Computed values

Be2InN2Cl [P-6m2]
functional: DFT-PBE
min. optical phonon freq. at Γ (imag. as negative): -69.59 1/cm

InAgTi2O6 [I-42m, No. 121]
functional: DFT-PBE
min. optical phonon freq. at Γ (imag. as negative): -180.7 1/cm